DFT results

With DFT-r2SCAN, we obtain for orthorhombic Li₂TiS₃ [Fddd] an ε_elec from r2SCAN of 9.25.